DFT results

adsorbate-free Co(0001), Ge atom (bonded to 4 Co of the surface) of reacted GeCl4 (split into Ge (on Co) and 4 × Cl (on Co)), coverage = 1.19/nm2 by r2SCAN on r2SCAN+rVV10 geometries (remark: other products may be lower) → net Bader charge of the germanium atom in the ground state 0.25 e, Bader charge on Ge in the core-hole state, including the charge of the hole -0.06 e, on-site spin magnetic moment μs of Ge (ground state, no core hole) -0.23 Bohr magnetons, local spin moment of Ge in the presence of the core hole -0.08 Bohr magnetons, Bader electrons gained by the adsorbate upon core-hole creation (overestimates the charge transfer) 1.29
HfN (Fm-3m), Ge_i diffusion by r2SCAN → Bader charge of Ge in the lowest-energy configuration -1.00 e, magnetic moment of the germanium atom in the minimum-energy configuration 0 Bohr magnetons, ground-state relaxation volume 24.9 Å^3, nearest germanium-nitrogen separation in the lowest-energy state 1.84 angstrom
WN (Pm-3m), Ge migration by the interstitial mechanism by r2SCAN → QTAIM (Bader) net atomic charge of Ge at the saddle point 1.29 e, m_Ge at the TS 0 Bohr magnetons, transition-state relaxation volume 17.3 Å^3, minimum Ge-N distance at the transition state 2.00 angstrom
Ge_Ta in a-Ta50N32O18, averaged over sites by r2SCAN (remark: a learned potential made the glass) → q_Bader(Ge) -0.16 e, Bader volume of Ge 15.8 Å^3, local moment on the Ge atom 0 Bohr magnetons, nearest-neighbor distance of Ge 2.11 angstrom
Ge, Sb_Ge–H_i, at the measured lattice, charge 0, atom: Ge with 1 H at 1.60 Å, 3 Ge at 2.42 Å and 1 Sb at 3.03 Å, 1.6 Å from the defect by r2SCAN → net Bader charge on Ge in the ground state 0.26 e, change in Ge Bader charge relative to the perfect crystal 0.26 e
ZrC (Fm-3m), added Ge atom, occupying a C site after displacing its C atom by r2SCAN → Ge Bader charge -0.89 e, atomic magnetic moment of germanium 0 Bohr magnetons, Ω_rel 20.0 Å^3, shortest Ge-C interatomic distance 2.12 angstrom, shortest Ge-Zr interatomic distance 2.54 angstrom
bare Si0.5Ge0.5(100), with buckled dimers (p(2×2)), surface Ge atom (bonded to Si and 2 Ge, and to O of the adsorbate; 0.6 Å below the adsorbate-free surface's top heavy atom) beside intact adsorbed O3, coverage 0.82 per nm² by r2SCAN on r2SCAN+rVV10 geometries (remark: one random arrangement of the alloy; at best metastable, as a reacted form is lower) → net Bader charge of the germanium atom in the ground state 0.43 e, Bader charge on Ge in the core-hole state, including the charge of the hole 0.12 e
Si (Fd-3m), cleavage through a sheet of Ge on Si sites in the (111) plane, 3.9 Ge atoms/nm² (1 per 2 primitive in-plane cells), charge-neutral supercell, cleavage plane between atomic layers 2.36 Å apart, Ge in the crystal prior to cleavage by r2SCAN → Ge Bader charge -0.41 e, shortest Ge-Si interatomic distance 2.381 angstrom, expansion perpendicular to the sheet 0.04 angstrom
RuTi (Pm-3m), Ge diffusing by the vacancy mechanism, on the Ru sublattice, in a pair with one Ru vacancy by r2SCAN → QTAIM (Bader) net atomic charge of Ge at the saddle point -1.17 e, m_Ge at the TS 0 Bohr magnetons, transition-state relaxation volume 3.4 Å^3, minimum Ge-Ti distance at the transition state 2.68 angstrom, minimum Ge-Ru distance at the transition state 2.98 angstrom
Ti2AlN (P63/mmc), Ge diffusing by the vacancy mechanism, on the Al sublattice, in a pair with one Al vacancy by r2SCAN → Bader charge of Ge in the lowest-energy configuration -1.52 e, magnetic moment of the germanium atom in the minimum-energy configuration 0.01 Bohr magnetons, ground-state relaxation volume -2.7 Å^3, nearest germanium-titanium separation in the lowest-energy state 2.74 angstrom, nearest germanium-aluminum separation in the lowest-energy state 2.96 angstrom
WC (P-6m2), Ge on W's site by r2SCAN → Ge Bader charge 0.99 e, atomic magnetic moment of germanium 0 Bohr magnetons, Ω_rel 1.0 Å^3, shortest Ge-C interatomic distance 2.28 angstrom, shortest Ge-W interatomic distance 2.83 angstrom
alpha-Al2O3 (R-3c), Ge on Al's site next to Zn on Al's site, charge 0, atom: Ge with 6 O at 1.89 to 1.91 Å, part of the defect by r2SCAN → net Bader charge on Ge in the ground state 2.53 e